First-principles data

| formula | space group | case | functional | result | experiment |
|---|---|---|---|---|---|
| tetragonal ZnAl2Se4 (zinc aluminum selenide) | I4122 | - | r²SCAN | ρ 3.86 g/cm³; decomposition energy ΔEd (compound minus competing phases) 85 meV/atom; crystal binding energy relative to isolated atoms 3.59 eV/atom | ZnAl2Se4 (I-4): density 4.37 g/cm³ (direct experimental density, not x-ray) |
| triclinic HfCa3O5 | P-1 | - | r²SCAN | ρ 5.23 g/cm³; decomposition energy ΔEd (compound minus competing phases) 55 meV/atom; crystal binding energy relative to isolated atoms 6.38 eV/atom | - |
| trigonal V2HfAg2O8 | P-3 | spin polarization neglected | r2SCAN+U | ρ 5.15 g/cm³ | - |
| tetragonal GaSi3 | I-42d | - | r²SCAN | ρ 3.04 g/cm³; decomposition energy ΔEd (compound minus competing phases) 176 meV/atom; crystal binding energy relative to isolated atoms 4.03 eV/atom; DOS at the Fermi level 0.52 per eV per atom | - |
| triclinic AlGa2InO6 | P-1 | - | r²SCAN | ρ 5.70 g/cm³; decomposition energy ΔEd (compound minus competing phases) 14 meV/atom; crystal binding energy relative to isolated atoms 5.19 eV/atom | - |
| rhombohedral Nb3O | R-3c | - | r²SCAN | ρ 8.22 g/cm³; decomposition energy ΔEd (compound minus competing phases) 142 meV/atom; crystal binding energy relative to isolated atoms 6.50 eV/atom; DOS at the Fermi level 0.62 per eV per atom | - |
| NaAg(NO3)F | P212121 | - | r²SCAN | ρ 3.80 g/cm³; decomposition energy ΔEd (compound minus competing phases) 27 meV/atom; crystal binding energy relative to isolated atoms 3.62 eV/atom | - |
| orthorhombic Zr4BaSi2 | Pbcm | - | r²SCAN | ρ 5.23 g/cm³; decomposition energy ΔEd (compound minus competing phases) 88 meV/atom; crystal binding energy relative to isolated atoms 5.50 eV/atom; DOS at the Fermi level 0.48 per eV per atom | - |